DFT results

r²SCAN+rVV10 predicts that Bi2ZnF12 (space group P-1) has a quadrupole coupling size (Zn) of 3.59 MHz and a highest NQR line (Zn) of 0.994 MHz.
DFT-r2SCAN predicts that Li2BaMg2Si2 (space group R-3m) has a quadrupole coupling size (Ba) of 36.7 MHz, a highest NQR line (Ba) of 18.4 MHz, a field gradient Vzz (Mg) of -0.41 ×10²¹ V/m², a field gradient's asymmetry (Mg) of 0.00, a quadrupole coupling size (Mg) of 1.96 MHz and a highest NQR line (Mg) of 0.589 MHz.